monoclinic Mg3Cu2Ga4 (C2/m) by r2SCAN meta-GGA -> field gradient Vzz (Cu) 3.75 ×10²¹ V/m², field gradient's asymmetry (Cu) 0.14, quadrupole coupling size (Cu) 20.0 MHz, highest NQR line (Cu) 10.0 MHz
orthorhombic Sm2Ir3Ge5 (Ibam) by r2SCAN meta-GGA -> mean interband ε2 from 800 to 2500 nm 27